With rev-vdW-DF2, we obtain for an ordered monolayer of the phosphonic acid C18H39O3P (R-PO(OH)2 → RPO3H* + ½ H2, R = octadecyl) on clean Cu(111) (remark: this kind of calculation missed its lab check) a packing density with the lowest energy per molecule among 3.64, 4.55 and 5.21 of 5.21 molecules/nm².
Calculations on an ordered monolayer of the alcohol C12H26O (R-OH → RO* + H*, R = dodecyl, H* on a surface anion) on Al2O3(0001) (α phase, clean surface) with rev-vdW-DF2 (remark: this kind of calculation missed its lab check) yield a packing density with the lowest energy per molecule among 2.56, 3.41 and 5.11 of 3.41 molecules/nm².
With rev-vdW-DF2, we obtain for an ordered monolayer of the sulfonic acid C10H5F17O3S (R-SO3H → RSO3* + H*, R = 1H,1H,2H,2H-perfluorodecyl, H* on a surface anion) on adsorbate-free monoclinic HfO2(-111) surface (remark: this kind of calculation missed its lab check) a more stable of the coverages 2.29 and 3.44 by energy per molecule of 2.29 molecules/nm².
With optB88-vdW on rev-vdW-DF2 geometries, we obtain for an ordered monolayer of the amine C10H6F17N (R-NH2 → RNH2*, R = 1H,1H,2H,2H-perfluorodecyl) on pristine (111) face of Cu2O (remark: this kind of calculation missed its lab check; a non-stoichiometric surface may be more stable; at one density or more, includes a rearrangement of the surface; at one density or more, the reference surface relaxed to a lower form) a packing density with the lowest energy per molecule among 1.61, 2.15 and 3.23 of 1.61 molecules/nm².
With rev-vdW-DF2, we obtain for an ordered monolayer of the amine C4H11N (R-NH2 → RNH2*, R = butyl) on clean Ru(0001) (remark: this kind of calculation missed its lab check) a packing density with the lowest energy per molecule among 3.97, 4.54 and 5.29 of 3.97 molecules/nm².
Calculations on an ordered monolayer of the phosphonic acid C6H6F9O3P (R-PO(OH)2 → RPO3H* + ½ H2, R = 1H,1H,2H,2H-perfluorohexyl) on clean Mo(110) with optB88-vdW on rev-vdW-DF2 geometries (remark: this kind of calculation missed its lab check) yield a packing density with the lowest energy per molecule among 2.38, 2.86 and 3.58 of 3.58 molecules/nm².
Calculations on an ordered monolayer of the alcohol C8H18O (R-OH → RO* + ½ H2, R = octyl) on bare W(110) with BEEF-vdW on rev-vdW-DF2 geometries (remark: this kind of calculation missed its lab check) yield a packing density with the lowest energy per molecule among 3.54, 4.04 and 4.72 of 4.04 molecules/nm².
Calculations on an ordered monolayer of the thiol C8H18S (R-SH → RS* + H*, R = octyl, H* on a surface anion) on bare rutile TiO2(110) with optB88-vdW on rev-vdW-DF2 geometries (remark: this kind of calculation missed its lab check; sensitive to the slab's thickness; at one density or more, not every molecule is bonded to the surface; at one density or more, protons moved, so the layer isn't quite the equation's product) yield a packing density with the lowest energy per molecule among 2.61, 3.49 and 5.23 of 3.49 molecules/nm².
With r2SCAN+rVV10 on rev-vdW-DF2 geometries, we obtain for an ordered monolayer of the carboxylic acid C9H18O2 (R-COOH → RCOO* + H*, R = octyl, H* on a surface anion) on adsorbate-free monoclinic WO3(001) surface (remark: this kind of calculation missed its lab check; at one density or more, protons moved, so the layer isn't quite the equation's product) a more stable of the coverages 1.84 and 3.69 by energy per molecule of 3.69 molecules/nm².